When MgPbS₂ [I4̄2d] is calculated with WC, the mh* (harmonic average over directions) is 0.793 m_0.

When C₂HgN₂Te₂ [Cmce] is calculated with DFT-LDA, the DOS within ~0.4 eV of EF is 0.355 states/eV per atom.

We ran HSE06+D3 on beta-GaS [P63/mmc] (+1.5% uniaxial strain along [11-20]) and found that its effective mass of electrons is 0.48 m_0.

We ran HSE12 on Zr₃CP [Cmcm] and found that its average volume per atom is 16.4 Å³ per atom.

When PdFeCo₂ [P4/nmm] is calculated with DFT-LDA (remark: doubtful), the magnetocrystalline anisotropy energy E_MCA (positive favors an easy axis) is -0.064 meV/atom and the MCA energy density (+ easy axis, − easy plane) is -0.891 MJ/m³.

When Cd₄PbS₃Se₂ [C2/m] is calculated with DFT (r2SCAN), the mh* (harmonic average over directions) is 0.405 m_0.

When GaPdRhNi [F4̄3m] is calculated with LDA (VWN), the DOS within ~0.2 eV of EF is 1.250 states/eV per atom, the average electron speed at the Fermi level is 1.590 10⁵ m/s, the spin polarization ratio near the Fermi energy is -52.66 % and the highest spin moment of any atom is 0.480 μB.

We ran hybrid DFT (HSE06) on InBi₂S₄I [C2/m] and found that its calculated VBM–CBM gap is 2.26 eV.

When Pd₃Se [Cmcm] is calculated with vdW-DF2 (remark: doubtful: it includes the strain energy of another functional's geometry), the enthalpy of formation is 0.15 eV per atom.

When Hf₂Sr₃Se₇ [I4/mmm] is calculated with TASK, the calculated VBM–CBM gap is 0.94 eV.

When In5As2P2Sb [P1] (P1 order with 56% unlike pairs) is calculated with hybrid DFT (HSE06), the enthalpy of formation is -0.31 eV per atom.

We ran DFT (r2SCAN) on Ba2Ru3O8 [C2/m] (-2.4% biaxial strain in the (001) plane) and found that its distance from oxygen to the furthest atom in its first coordination sphere is 2.102 angstrom and its strain perpendicular to the (001) plane is 2.767 %.

When CuNi₂Pd₄Co [P4mm] is calculated with SevenNet-0 (machine-learned potential), the average volume per atom is 13.5 Å³ per atom.

When Al₃NiPt₂Hf₃ [P6̄2m] is calculated with PBEsol+DMFT, the largest paramagnetic-state d-shell local moment at long times is 0.012 μB, the maximum short-time (τ = 0) d-shell moment is 0.983 μB and the ratio of the quasiparticle effective mass to the band mass is 1.020.

When Co₂Cr₂VNb₃ [Cmmm] is calculated with DFT (PBEsol), the B0 is 226 GPa.

When Fe4Co3Ni [Pmmm] is calculated with EAM (force field), the average volume per atom is 11.4 Å³ per atom.

When tau-manganese aluminum [P4/mmm] is calculated with DFT (PBEsol), the elastic constant C12 is 49.60 GPa, the elastic constant C13 is 116.8 GPa, the elastic constant C33 is 160.4 GPa, the elastic constant C44 is 134.8 GPa, the highest spin moment of any atom is 2.317 μB and the ν_VRH is 0.247. Experimentally, MnAl (τ, P4/mmm) has an ordered moment of 1.94 μB (for Mn).

We ran MACE-MPA-0 (machine-learned potential) on Zn₂Pt₂Sm [P4/mmm] and found that its elastic constant C44 is 38.21 GPa, its ν_VRH is 0.359, its longitudinal wave velocity of the polycrystalline aggregate is 3.537 km/s, its transverse wave speed cT in a polycrystalline solid is 1.658 km/s and its Debye temperature from elastic constants is 208.2 K.

When CuO₂F [C222₁] is calculated with DFT (r2SCAN), the DOS within ~0.2 eV of EF is 0.148 states/eV per atom.

We ran DFT (PBEsol) on RhCo2Ru2Al5 [P4/mmm] (remark: doubtful) and found that its DOS within ~0.2 eV of EF is 0.489 states/eV per atom.

We ran r2SCAN+D3(BJ) on SnVSe₃Te [Cm] and found that its density is 5.817 g/cm3, its mean NN distance is 2.598 angstrom, its unit cell dimension a is 13.88 angstrom, its unit-cell parameter b is 3.540 angstrom, its c is 6.807 angstrom and its β (conventional cell) is 114.3 °.

When Ru₈Pd [I4/mmm] is calculated with DFT (r2SCAN), the DOS within ~0.2 eV of EF is 1.041 states/eV per atom, the Voigt–Reuss–Hill shear modulus is 182.5 GPa, the VRH-averaged elastic modulus E is 457.0 GPa, the elastic constant C11 is 562.7 GPa, the elastic constant C12 is 134.6 GPa and the elastic constant C13 is 222.1 GPa.

We ran DFT (r2SCAN) on YLuCd2P2O2 [P2/m] and found that its density is 6.684 g/cm3, its mean NN distance is 2.347 angstrom, its unit cell dimension a is 6.955 angstrom, its unit-cell parameter b is 4.015 angstrom, its c is 10.62 angstrom and its β (conventional cell) is 102.6 °.

When PtSiS [Pca2₁] is calculated with DFT-LDA (remark: doubtful: it includes the strain energy of another functional's geometry), the enthalpy of formation is -0.88 eV per atom.